DFT results

| Compound | Symmetry | Case | measured | Theory | Remark | Result |
|---|---|---|---|---|---|---|
| MgPt2Ni | Cmmm | - | - | MACE-MPA-0 (machine-learned potential) | - | mean atomic volume 14.4 A^3/atom |
| orthorhombic Cr<sub>2</sub>InGaO<sub>8</sub> | #44 | - | - | DFT (r2SCAN) | - | formation enthalpy -1.74 eV per atom |
| trigonal Mg<sub>2</sub>Al<sub>2</sub>Se<sub>5</sub> | #164 | - | - | HSE06+D3(BJ) | - | theoretical smallest valence-to-conduction band gap at the same k-point 2.228 eV |
| cubic FeNbF<sub>6</sub> | #225 | (001) biaxial strain, ε = +1% | - | DFT-PBEsol | without LO-TO splitting | top zone-centre optical mode 544 cm-1 |
| rhombohedral GaAlN<sub>2</sub> | #166 | pressure: 3 GPa | - | mBEEF | - | theoretical smallest valence-to-conduction band gap at the same k-point 3.633 eV |
| monoclinic Ga<sub>2</sub>Al<sub>2</sub>Te<sub>3</sub>Se<sub>3</sub> | #8 | - | - | rVV10 | - | directionally averaged hole effective mass (harmonic mean) 0.283 m0 |
| Fe2Ni | C2/m | - | - | DFT-PBEsol | - | a-axis lattice constant 4.011 Å; lattice parameter b 4.009 Å; c-axis length 4.606 Å; crystallographic density D<sub>x</sub> 8.484 g/cm³; average distance from each atom to its closest neighbor 2.428 Å; mean Ni–neighbor distance (8 nearest neighbors) 2.442 Å |
| monoclinic HgZn<sub>2</sub>CdSSe<sub>3</sub> | #8 | (001) biaxial strain, ε = +0.75% | - | DFT (r2SCAN) | - | lowest optical-branch frequency at the BZ center (negative for an imaginary mode) 26.13 cm-1 |
| orthorhombic ZrCl<sub>3</sub>Br | #31 | - | - | rVV10 | - | mean atomic volume 31.8 A^3/atom |
| trigonal YTi<sub>2</sub>N<sub>3</sub> | #164 | - | - | HISS | without LO-TO splitting | top zone-centre optical mode 596 cm-1 |
| cubic Sc<sub>2</sub>RuPd | #225 | - | - | DFT (LDA) | doubtful: it includes the strain energy of another functional's geometry | formation enthalpy -0.78 eV per atom |
| hexagonal TiHfCAs | #186 | - | - | r2SCAN+SOC | - | density of states N(E) averaged over approximately E<sub>F</sub> ± 0.2 eV 0.568 states/eV per atom |
| Zr2Ga | I4/mcm | - | - | v2-sregTM | - | density of states N(E) averaged over approximately E<sub>F</sub> ± 0.2 eV 0.996 states/eV per atom |
| tetragonal NaIn<sub>3</sub>P<sub>2</sub>Se<sub>2</sub> | #115 | - | - | hybrid DFT (HSE06) | - | lowest optical-branch frequency at the BZ center (negative for an imaginary mode) 41.06 cm-1 |
| Hf3InN4 | Pm-3m | - | - | DFT (LDA) | - | mean atomic volume 11.6 A^3/atom |
| tetragonal YNbO<sub>4</sub> | - | (001) biaxial strain, ε = +0.8% | unstrained YNbO4 (C2/c): band gap 4.1 eV | hybrid DFT (HSE06) | - | theoretical smallest valence-to-conduction band gap at the same k-point 5.590 eV |
| tetragonal ZrWCoSi<sub>2</sub> | #119 | (110) biaxial strain, ε = -1.5% | - | hybrid DFT (HSE06) | - | density of states N(E) averaged over approximately E<sub>F</sub> ± 0.2 eV 0.339 states/eV per atom; spin polarization near the Fermi level 4.12 %; maximum spin magnetic moment on a single atom 1.968 Bohr magnetons; strain-induced change in total energy 8.830 meV per atom; ⟨σ<sub>∥</sub>⟩ (tension positive) -6.296 GPa |
| orthorhombic Nb<sub>5</sub>Cr | #65 | - | - | DFT (r2SCAN) | - | a-axis lattice constant 4.709 Å; lattice parameter b 13.34 Å; c-axis length 3.239 Å; crystallographic density D<sub>x</sub> 8.427 g/cm³; average distance from each atom to its closest neighbor 2.686 Å; shortest Cr–neighbor distance in the first coordination shell 2.636 Å |
| orthorhombic RuCu | #51 | - | - | r2SCAN+rVV10 | - | formation enthalpy 0.29 eV per atom |
| rhombohedral CsClF<sub>6</sub> | #148 | (0001) biaxial strain, ε = +0.8% | - | SevenNet-l3i5 (machine-learned potential) | - | mean atomic volume 19.0 A^3/atom |
| cubic In<sub>4</sub>SbP<sub>3</sub> | #215 | - | - | PBEsol+D3(BJ) | doubtful: it includes the strain energy of another functional's geometry | InP–InSb mixing energy (F-43m endmembers as reference) 41.15 meV per atom |
| trigonal Ga<sub>3</sub>AlAs<sub>2</sub>Sb<sub>2</sub> | #156 | (11-20) in-plane biaxial strain of -3%, no out-of-plane cell relaxation | - | hybrid DFT (HSE06) | - | theoretical band gap 0.22 eV |
| AgCu5 | R32 | - | - | hybrid DFT (HSE06) | doubtful: it includes the strain energy of another functional's geometry | formation enthalpy 0.07 eV per atom |
| La2YLuO6 | P21/c | - | - | DFT (r2SCAN) | - | formation enthalpy -3.78 eV per atom |